DFT results

At the DFT-PBEsol level, Sn substituting for Zn in Sc4Ru2ZnGa (R-3m) (1 in 4) shows a substitution energy of -0.3 eV. At the TM level, I replacing Te (site 4 of 5) in HfSeTe (Cm, No. 8) (substituted fraction x = 1/10) (remark: doubtful: it includes the strain energy of another functional's geometry) shows a substitution energy of -0.4 eV. According to DFT-r2SCAN, Ga replacing Si in HfSn₂SiO₈ (I4̄m2, No. 119) (substituted fraction x = 1/4) has a substitution energy of 5.6 eV. At the r2SCAN+D3(BJ)-ATM+SOC level, Ga replacing Zn in Ta₂MoZn (P4/mmm, No. 123) (substituted fraction x = 1/8) (remark: doubtful: it includes the strain energy of another functional's geometry) shows a substitution energy of -0.6 eV. According to DFT-r2SCAN, Si replacing vanadium in Sr₃MgV₂O₉ (P3̄m1, No. 164) (substituted fraction x = 1/6) has a substitution energy of 1.5 eV. According to DFT-HSE06, O replacing N (site 2 of 4) in InGa₃Al₂N₆ (Pmm2, No. 25) (substituted fraction x = 1/12) (remark: doubtful: it includes the strain energy of another functional's geometry) has a substitution energy of -1.0 eV. According to DFT-PBEsol, Ga replacing Sn in Mg₂Sn₂GeO₈ (C2/m, No. 12) (substituted fraction x = 1/4) has a substitution energy of 1.2 eV. According to PET-OMat-S (machine-learned potential), Sb replacing Bi in YZrBi (I4/mmm, No. 139) (substituted fraction x = 1/10) has a substitution energy of -0.8 eV. At the DFT-PBEsol level, Al replacing In in InFeB₂O₆ (R3̄, No. 148) (substituted fraction x = 1/4) (remark: not the ground state) shows a substitution energy of -2.9 eV. According to MACE-MPA-0+D3(BJ) (machine-learned potential), Se replacing P (site 3 of 3) in Ga₆P₅As (P4̄m2, No. 115) (substituted fraction x = 1/20) has a substitution energy of -0.1 eV. At the DFT-PBEsol level, Na replacing Pb (site 4 of 4) in Pb₄Sn₃Se₂Te₅ (Cm, No. 8) (substituted fraction x = 1/12) shows a substitution energy of -0.6 eV. According to optB88-vdW, Al replacing Ga in TiIr₂Ga (P4/mmm, No. 123) (substituted fraction x = 1/8) (remark: doubtful: it includes the strain energy of another functional's geometry) has a substitution energy of -1.0 eV. According to DFT-HSE06, Y replacing Zr (12-fold site) in Zr₅Te₄ (I4/m, No. 87) (substituted fraction x = 1/15) has a substitution energy of 0.6 eV. At the r2SCAN+rVV10 level, Co replacing Ni (next to 4 Ni and 8 Pt) in NiPt (C2/m, No. 12) (substituted fraction x = 1/16) (remark: doubtful: it includes the strain energy of another functional's geometry) shows a substitution energy of -0.1 eV. According to DFT (LDA), Zn substituting for S in GaS (R-3m) (1 in 14) (remark: doubtful: it includes the strain energy of another functional's geometry) has a substitution energy of 4.0 eV. At the DFT-r2SCAN level, Au substituting for Ir in Nb6IrNi (Pm-3) (1 in 4) shows a substitution energy of 1.6 eV. According to MS-B86bl, Mn replacing Co in CsCl-type CoSi (substituted fraction x = 1/16) (remark: doubtful: it includes the strain energy of another functional's geometry) has a substitution energy of -0.2 eV. At the DFT-HSE06 level, Hf substituting for Ti (site 3 of 3) in Ti3Ta2NbRu6 (Fmm2) (1 in 6) (remark: doubtful: it includes the strain energy of another functional's geometry) shows a substitution energy of 0.2 eV. At the DFT-r2SCAN level, Ge replacing As in luzonite Cu₃AsS₄ (substituted fraction x = 1/4) shows a substitution energy of -1.2 eV. At the DFT-r2SCAN level, Ni replacing Au in AcAuAsH (P3m1, No. 156) (substituted fraction x = 1/8) (remark: doubtful) shows a substitution energy of -0.4 eV. At the MACE-MPA-0 (machine-learned potential) level, As replacing Te (next to 3 In) in AgIn₅Te₈ (P4̄2m, No. 111) (substituted fraction x = 1/16) shows a substitution energy of 0.5 eV. At the N12 level, Ni replacing Co in Mn₂CoIn (F4̄3m, No. 216) (substituted fraction x = 1/8) (remark: doubtful: it includes the strain energy of another functional's geometry) shows a substitution energy of -0.2 eV. At the DFT-PBEsol level, Mn replacing W (next to 3 Mo, 4 Ta and 7 W) in Ta₂W₄Mo (R3̄m, No. 166) (substituted fraction x = 1/16) shows a substitution energy of 0.4 eV. At the DFT-HSE06 level, W replacing Mg in akimotoite (MgSiO₃) (R3̄, No. 148) (substituted fraction x = 1/14) (remark: doubtful: it includes the strain energy of another functional's geometry) shows a substitution energy of 8.2 eV.